First-principles data

RPBE//rev-vdW-DF2 gives RhF6 on Zn/Rh(111) at an Zn precoverage of 15.9 atoms/nm² (supercell area of 1.01 nm²) (remark: the same calculation in rev-vdW-DF2 missed its lab check on clean surfaces; it may split as it lands; it binds differently on the clean surface) a change in adsorption energy relative to the clean surface (positive = weaker binding) of -0.82 eV.

r²SCAN on r²SCAN+rVV10 geometries predicts that the reaction Si-CH3 + H2S → Si-SH + CH4 of one molecule with one Si-CH3 bond in porous methylated silica glass (SiCOH) containing two CH3 groups per three Si (modeled by Si27C18O45H54) (at one 1.84 Å bond picked as typical, with the attacked Si bonded to O at 1.62, O at 1.62, O at 1.64 and C at 1.84 Å, and the leaving C to H at 1.09, H at 1.09, H at 1.10 and Si at 1.84 Å at angles of 111°, 111° and 111° to the bond) (remark: not checked against measurements; the glass is a bond-switching model) has an energy of the unreacted molecule adjacent to the bond vs. the isolated molecule and guest-free glass of -0.15 eV.

r²SCAN-D4//ωB97X-D3(BJ) gives the gas-phase dissociative ionization e⁻ + BMe3(PMe3) → BMe2(PMe3)⁺ + CH3 + 2 e⁻ (remark: not checked against measurements) a thermodynamic threshold (T = 0 K) of 8.14 eV.

r²SCAN gives an O atom (bonded to 1 In, 1 Ga and 1 Zn; 3.33 Å from the defect) at an O vacancy holding one H (charge +1; as H on metal; the missing O was bonded to 2 In and 2 Zn; nearest metals Zn at 2.0 Å, In at 2.1 Å, In at 2.4 Å, Zn at 2.5 Å and Zn at 3.5 Å) in amorphous InGaZnO_x (In/Ga/Zn molar ratio 2/1/3) (remark: not checked against measurements; a learned potential made the glass; without the cell's charged background, about 0.2 eV higher per unit of positive charge; with the core hole its sign may differ) an initial-state ΔBE(O 1s) vs. the O mean in the defect-free film of -0.01 eV and an initial-state O 1s core-level binding energy shift relative to the same atom in the defect-free structure of 0.07 eV.

HSE06 on r²SCAN geometries gives Si3Ge (P-4m2) with V on 2.08% of the Si sites (7.5×10²⁰ cm⁻³) (ordered alloy, periodic array of neutral dopants, site beside 2 Si and 2 Ge, at the undoped r2SCAN lattice, site symmetry mm2, no spin-orbit coupling) (remark: not checked against measurements; another form is close in energy, and other methods may prefer it; one dopant per cell can't show mixed charge states) a free carriers per dopant in the host bands of 0.00.

r²SCAN gives vacancy-mediated migration of gallium in NV2 (space group P-31m) (V-site substitutional–vacancy pair, vacancy also on the V site) (remark: not checked against measurements) a solute–vacancy binding energy (positive = attractive) of 0.48 eV.

GGA-PBEsol predicts that randomly placed P atoms on Al sites in RuAl (space group Pm-3m) (2.8 per 100 lattice sites, or 6% of the Al sites) has a N(E_F) of 0.74 states/(eV atom).

rev-vdW-DF2 gives Co(CH2CHCH2)(CO)3 adsorbed on Si-terminated CoSi2(111) precovered with 5.4 CH3 per nm² (1.49 nm² cell) (remark: this method missed its lab check on clean surfaces; the surface itself rearranges; it binds differently on the clean surface) a change in adsorption energy relative to the clean surface (positive = weaker binding) of -1.14 eV.